Calculated properties

Q: What does TASK give for tetragonal SnPbSeTe (P4/nmm) (-0.75% (001) biaxial strain)?
A: The E_onset (α = 10 μm⁻¹) is 1.132 eV, the R at 589 nm is 53.39 %, the n(193 nm) is 0.815 and the k (193 nm) is 1.535.

Q: What does DFT (r2SCAN) give for tetragonal Cu3AsS4 (I-42m) (under 6 GPa)?
A: The E_onset (α = 10 μm⁻¹) is 0.956 eV, the R at 589 nm is 27.36 %, the n(589 nm) is 3.058, the k (589 nm) is 0.610, the n(193 nm) is 2.215 and the k (193 nm) is 1.449.
Experiment gives Cu3AsS4 (enargite, Pmn21) at ambient pressure a refractive index of 3.14 (greatest principal value).

Task: estimate the DFT (r2SCAN) result for Ga2SiSe (I-42d) (+1.5% shear strain between [100] and [001]).
Answer: E_onset (α = 10 μm⁻¹) 2.065 eV, R at 589 nm 40.69 %, n(589 nm) 4.450, k (589 nm) 0.556, n(193 nm) 1.308 and k (193 nm) 2.565

Task: estimate the SCAN+rVV10 result for monoclinic K2Hf2O5 (C2/m).
Answer: E_onset (α = 10 μm⁻¹) 5.861 eV, R at 589 nm 8.319 %, n(589 nm) 1.811, k (589 nm) 0.000, n(193 nm) 2.444 and k (193 nm) 0.403

Q: What does DFT (PBEsol) give for tetragonal Ge2SiN4 (I-42d) (-2% strain applied along the [001] axis)?
A: The E_onset (α = 10 μm⁻¹) is 4.465 eV, the R at 589 nm is 17.47 %, the n(589 nm) is 2.436, the k (589 nm) is 0.000, the n(193 nm) is 2.887 and the k (193 nm) is 1.073.

Q: What does DFT (PBEsol) give for tetragonal BeZnSi2As4 (I-42m)?
A: The E_onset (α = 10 μm⁻¹) is 1.911 eV, the R at 589 nm is 36.72 %, the n(589 nm) is 3.971, the k (589 nm) is 0.625, the n(193 nm) is 1.300 and the k (193 nm) is 2.685.

Task: estimate the Hartree-Fock result for monoclinic CdGe2Br6 (C2/m).
Answer: E_onset (α = 10 μm⁻¹) 9.384 eV, R at 589 nm 8.585 %, n(589 nm) 1.829, k (589 nm) 0.000, n(193 nm) 2.025 and k (193 nm) 0.000

Task: estimate the MN15 result for InAl4BAs6 (Cm).
Answer: E_onset (α = 10 μm⁻¹) 4.106 eV, R at 589 nm 22.62 %, n(589 nm) 2.814, k (589 nm) 0.000, n(193 nm) 3.709 and k (193 nm) 2.784

Q: What does hybrid DFT (HSE06) give for Cd2HgSe2Te (P3m1)?
A: The E_onset (α = 10 μm⁻¹) is 2.232 eV, the R at 589 nm is 25.68 %, the n(589 nm) is 2.999, the k (589 nm) is 0.387, the n(193 nm) is 1.789 and the k (193 nm) is 1.753.

Task: estimate the HSE06+D3(BJ) result for tetragonal selenium dioxide (SeO2) (P4_2/mbc) (-3.6% strain applied along the [100] axis).
Answer: E_onset (α = 10 μm⁻¹) 5.419 eV, R at 589 nm 11.50 %, n(589 nm) 2.026, k (589 nm) 0.000, n(193 nm) 2.762 and k (193 nm) 1.158
Experimentally, unstrained SeO2 (P42/mbc) has a refractive index of 1.76 (at 589 nm).

Q: What does hybrid DFT (HSE06) give for LaAlSe2 (Cm) (at 3 GPa)?
A: The E_onset (α = 10 μm⁻¹) is 1.671 eV, the R at 589 nm is 36.12 %, the n(589 nm) is 3.836, the k (589 nm) is 0.797, the n(193 nm) is 2.458 and the k (193 nm) is 2.189.

Task: estimate the DFT (r2SCAN) result for tetragonal Ba2TiGeO6 (P4/mmm) (fixed Ba2ZrGeO6 cell).
Answer: E_onset (α = 10 μm⁻¹) 2.968 eV, R at 589 nm 19.28 %, n(589 nm) 2.565, k (589 nm) 0.000, n(193 nm) 2.164 and k (193 nm) 0.613